Relaxed structures from a DFT study of the aqueous oxidation of the Ge-Si bond of GeH2(SiH3)-SiH3 (a cluster model of SiGe) by H2O2; 6 further explicit waters

They can include metastable forms and fragments. Learned potentials proposed many of the starting structures.

The reactants' complex (1 Ge, 22 H, 8 O and 2 Si atoms, singlet), relaxed in B3LYP-D4 in a continuum of water:
33
pbc="F F F"
Si -0.081 -0.074 -3.629
Ge 0.215 -1.932 -2.153
Si 2.526 -2.286 -1.653
O -1.475 1.432 -0.643
O -2.064 2.536 0.074
O -1.45 -0.676 2.584
O 1.045 -1.222 1.689
O -1.255 2.1 2.572
O 1.118 1.002 0.081
O 1.491 2.484 2.351
O -2.941 -0.582 0.298
H 0.483 -0.412 -4.963
H 0.632 1.124 -3.115
H -1.519 0.26 -3.8
H -0.583 -1.724 -0.853
H -0.346 -3.2 -2.837
H 3.147 -1.041 -1.132
H 3.249 -2.683 -2.89
H 2.701 -3.363 -0.644
H -2.454 -0.717 1.148
H -1.74 2.396 1.016
H -1.685 -1.198 3.366
H -0.526 -0.948 2.333
H 1.735 -1.101 2.359
H 1.146 -0.453 1.077
H -0.285 2.274 2.583
H -1.338 1.123 2.671
H 0.189 1.171 -0.219
H 1.665 1.009 -0.718
H 1.482 2.028 1.475
H 1.722 3.405 2.156
H -2.04 0.651 -0.363
H -2.765 -1.382 -0.221

The products' complex (1 Ge, 22 H, 8 O and 2 Si atoms, singlet), relaxed in B3LYP-D4 in a continuum of water:
33
pbc="F F F"
Si -3.343 -1.454 -1.873
Ge -1.092 -2.169 -1.474
Si 0.561 0.045 -3.049
O -0.022 -0.66 -1.665
O 0.705 2.838 1.26
O -1.93 -0.589 2.037
O 0.984 1.666 3.758
O 0.718 -0.868 2.799
O 2.942 1.851 -0.088
O -1.215 1.231 0.137
O 1.963 -0.702 0.292
H -4.23 -2.645 -1.88
H -3.768 -0.515 -0.808
H -3.403 -0.779 -3.193
H -0.543 -3.163 -2.514
H -0.775 -2.622 -0.042
H -0.558 0.389 -3.961
H 1.283 1.273 -2.645
H 1.488 -0.88 -3.747
H -0.52 1.815 0.534
H 1.18 -0.85 1.93
H -2.199 -1.382 1.55
H -1.725 0.082 1.333
H 0.94 0.719 3.46
H 0.831 2.478 2.17
H 1.865 1.769 4.147
H -0.24 -0.842 2.565
H 2.668 0.907 0.009
H 2.858 2.034 -1.036
H 1.518 2.567 0.774
H -0.737 0.646 -0.483
H 2.551 -1.444 0.084
H 1.246 -0.745 -0.382

An intermediate (1 Ge, 22 H, 8 O and 2 Si atoms, singlet), relaxed in B3LYP-D4 in a continuum of water:
33
pbc="F F F"
Si -2.882 -0.915 -2.657
Ge -0.547 -1.378 -2.416
Si 0.73 0.635 -2.779
O 0.957 0.56 -0.733
O 1.716 1.703 -0.243
O -0.873 -1.613 2.294
O 1.654 -1.156 2.512
O 1.771 1.378 2.517
O -0.838 2.055 2.988
O -1.255 0.568 0.738
O 2.439 -1.468 0.105
H -3.34 -0.008 -1.568
H -3.152 -0.232 -3.951
H -3.724 -2.142 -2.604
H -0.177 -2.405 -3.52
H -0.359 -2.113 -1.067
H 2.219 0.594 -2.847
H 0.468 0.623 -4.297
H 0.126 1.976 -2.512
H -0.445 0.575 0.144
H 0.87 1.694 2.782
H -1.366 -1.495 3.121
H -1.126 -0.843 1.72
H 2.003 -1.371 1.563
H 0.652 -1.375 2.491
H 1.714 -0.116 2.577
H 1.806 1.553 1.546
H -1.101 1.61 2.146
H -1.038 2.994 2.856
H 1.147 2.461 -0.475
H -2.024 0.642 0.153
H 2.086 -2.273 -0.304
H 1.889 -0.718 -0.279

An intermediate (1 Ge, 22 H, 8 O and 2 Si atoms, singlet), relaxed in B3LYP-D4 in a continuum of water:
33
pbc="F F F"
Si -2.624 -2.139 -2.211
Ge -0.651 -2.724 -0.928
Si -0.413 1.361 -2.801
O -0.046 0.927 -1.193
O 1.089 0.022 -1.24
O 0.008 -0.283 2.808
O 0.468 3.06 0.63
O 1.566 1.769 2.705
O 3.03 0.189 0.835
O -1.721 0.254 0.986
O 1.566 -1.964 1.692
H -3.129 -0.769 -1.881
H -2.343 -2.096 -3.68
H -3.824 -3.027 -2.081
H -1.432 -3.253 0.353
H -0.432 -4.147 -1.601
H 0.749 2.07 -3.378
H -0.735 0.149 -3.577
H -1.579 2.252 -2.622
H -2.226 1.06 1.18
H 1.737 2.328 3.478
H 0.607 -1.022 2.391
H -0.713 -0.068 2.108
H 1.083 3.659 0.18
H 1.172 2.355 2.001
H 0.33 2.322 0.001
H 0.602 0.547 2.859
H 2.397 0.298 0.095
H 2.698 0.795 1.529
H 0.647 -0.888 -1.075
H -1.195 0.465 0.184
H 1.085 -2.211 0.871
H 2.229 -1.292 1.386
